surface reaction CH₃C(CH₂)CH₃_ads → CH₃C(CH₂)CH₂_ads + H_ads on single-crystal Mo(321) by optB88-vdW//rev-vdW-DF2 (remark: not checked against measurements) → reaction energy (each species adsorbed separately) -0.86 eV
the reaction Al(acac)(CH3)2* → Al(CH3)2* + acac* on Al/Rh-terminated RhAl(110), acac: acetylacetonate by r2SCAN+rVV10//rev-vdW-DF2 (remark: this method puts whole depositions too far uphill) → reaction energy (each species adsorbed separately) 0.78 eV
reaction Co(iPr-amd)* → Co* + iPr-amd* on Co/Si-terminated CoSi2(110), iPr-amd: N,N'-diisopropylacetamidinate by r2SCAN+rVV10//rev-vdW-DF2 (remark: this method puts whole depositions too far uphill) → reaction energy (each species adsorbed separately) -0.41 eV
cleavage of chlorine from surface-bound AlHCl, with AlH and Cl both staying adsorbed, on RuAl(100) terminated by aluminum by rev-vdW-DF2 (remark: this method puts whole depositions too far uphill) → reaction energy (each species adsorbed separately) 0.17 eV